DFT results

Task: estimate the mBJ result for BaNCTeCl (space group P2₁/m) (remark: doubtful).
Answer: hole effective mass (harmonic mean over directions) 2.056 m_0

Task: estimate the DFT (PBEsol) result for CdPbSSe (space group R3m).
Answer: hole effective mass (harmonic mean over directions) 0.457 m_0